formula & system & functional & remark & ω_harm of the guest (7th highest mode, fixed host) [cm-1] & ω_harm of the guest (8th highest mode, fixed host) [cm-1] & ω_harm of the guest (9th highest mode, fixed host) [cm-1] \\
\hline
a-GeO2 & one H2O molecule, most favorable site in one cell, center to nearest glass atom 1.74 Å before insertion, shortest contact after insertion 1.75 Å for H–O, no thermal motion & r²SCAN+rVV10 & a learned potential made the glass & 390 & 270 & 120 \\